## bromellite (BeO), Na_Be defect, optimal growth conditions for doping, Na at -1.66 eV and Be at -4.85 eV on a chemical-potential scale where the pure elements are 0
r2SCAN with HSE06 band edges + a polaron self-interaction correction results
remark: not converged with the cell's size; not checked against measurements
formation energy at the VBM for charge state 0: 3.23 eV